CrLi$_{3}$O$_{3}$H$_{3}$ (R3, #146)
functional: LDA+U
harmonic average of the effective mass of holes over crystal directions: 2.936 m_e

Sn$_{3}$Sr$_{8}$GeP$_{8}$ (P1, #1), cell parameters taken from Ba$_{8}$Sn$_{3}$GeP$_{8}$
functional: r2SCAN
remark: doubtful
harmonic average of the effective mass of holes over crystal directions: 1.497 m_e

monoclinic Cd2O10P2U (C2/m)
functional: HLE17
harmonic average of the effective mass of holes over crystal directions: 1.718 m_e

Cs$_{2}$GeClBr$_{3}$ (Immm, #71), (001) in-plane biaxial strain of -1%
functional: vdW-DF-C09
harmonic average of the effective mass of holes over crystal directions: 0.192 m_e

RbLiPtF6 (P-31c)
functional: SCAN+rVV10
remark: doubtful
harmonic average of the effective mass of holes over crystal directions: 7.374 m_e

C$_{14}$H$_{8}$Fe$_{2}$N$_{6}$O$_{4}$S$_{4}$ (P-1, #2)
functional: LDA
remark: doubtful
harmonic average of the effective mass of holes over crystal directions: 4.591 m_e

W3MoSe4Te4 (Cm), +2% uniaxial strain along [100]
functional: r2SCAN+D3(BJ)
remark: doubtful
harmonic average of the effective mass of holes over crystal directions: 1.249 m_e

C$_{6}$H$_{2}$I$_{4}$ (P2$_{1}$/c, #14)
functional: r2SCAN+D3(BJ)
harmonic average of the effective mass of holes over crystal directions: 1.259 m_e

La2TaNbO8 (Pnc2), at 12 GPa
functional: TPSS
harmonic average of the effective mass of holes over crystal directions: 2.694 m_e

ZrHfMg$_{2}$N$_{4}$ (P2/m, #10)
functional: GLLB-SC
harmonic average of the effective mass of holes over crystal directions: 0.572 m_e

NbBiBa$_{2}$O$_{6}$ (I4/m, #87)
functional: PBEsol
harmonic average of the effective mass of holes over crystal directions: 0.393 m_e

C4H10Se (P1)
functional: TM
harmonic average of the effective mass of holes over crystal directions: 4.973 m_e

RhCsSe$_{2}$ (R-3m, #166)
functional: PBEsol
harmonic average of the effective mass of holes over crystal directions: 0.861 m_e

lanthanum lutetium oxide (LaLuO$_{3}$) (P3m1, #156), (11-20) in-plane biaxial strain of +1.6%
functional: vdW-DF-C09
harmonic average of the effective mass of holes over crystal directions: 1.082 m_e

Na$_{2}$HI (P4/mmm, #123)
functional: MS0
harmonic average of the effective mass of holes over crystal directions: 1.483 m_e
median of the energy distribution of optical transitions: 7.387 eV

dimagnesium silicate (Mg$_{2}$SiO$_{4}$) (C2/m, #12)
functional: TPSS
harmonic average of the effective mass of holes over crystal directions: 4.017 m_e
median of the energy distribution of optical transitions: 12.07 eV

C$_{4}$H$_{5}$N$_{3}$S (P-1, #2)
functional: LDA
remark: doubtful
harmonic average of the effective mass of holes over crystal directions: 4.348 m_e

GaInP$_{2}$ (P3m1, #156), (0001) in-plane biaxial strain of +0.75%
functional: PBEsol
harmonic average of the effective mass of holes over crystal directions: 0.177 m_e
energy difference ΔE with respect to the unstrained lattice: 1.237 meV atom⁻¹
half-trace of the in-plane stress tensor (compression negative): 1.152 GPa

InAl6BN8 (P3m1)
functional: PBEsol
harmonic average of the effective mass of holes over crystal directions: 0.764 m_e

AlZnNO (Pmc2$_{1}$, #26)
functional: TASK
harmonic average of the effective mass of holes over crystal directions: 0.996 m_e

Ni2ZrSnO6 (R3), spins ferromagnetic
functional: sX-LDA
harmonic average of the effective mass of holes over crystal directions: 2.325 m_e
largest local magnetic moment (spin contribution): 1.812 μ_B

CAl$_{4}$Cl$_{6}$O (R3m, #160), at 1 GPa
functional: r2SCAN+D3(BJ)
remark: doubtful
harmonic average of the effective mass of holes over crystal directions: 1.543 m_e

C$_{7}$H$_{3}$ClN$_{2}$O$_{2}$ (P-1, #2), at 3 GPa
functional: HSE06+D3(BJ)
remark: doubtful
harmonic average of the effective mass of holes over crystal directions: 2.740 m_e

beta-tridymite SiO2 (P63/mmc), +3.6% shear strain between [1-100] and [0001]
functional: HSE06
remark: doubtful
harmonic average of the effective mass of holes over crystal directions: 1.410 m_e